Crystal & Symmetry & Theory & Result \\
\hline
La3CuSnS7 & P63 & DFT-r2SCAN & computed lowest direct energy gap with spin–orbit effects 2.09 eV \\
tetragonal Lu2MoO6 & I-42m, #121 & DFT-r2SCAN & mean atomic volume 13.5 A^3/atom \\